Simulation summary

- TlSbS4 in Pcca: r²SCAN+rVV10 volume 24.6 Å³/atom
- monoclinic SrLaTiN₃ in C2/c, No. 15: DFT (r2SCAN) shear modulus 50 GPa, Young's modulus 129 GPa
- Mg2NiGa in P63/mmc: DFT (r2SCAN) density 4.47 g/cm³, energy above competing phases 27 meV/atom, cohesive energy 2.98 eV/atom, states at Fermi level 0.30 per eV per atom
- rhombohedral TiMo₂N₂ in R3̄m, No. 166: vdW-DF-cx net magnetic moment 0.00 μB/atom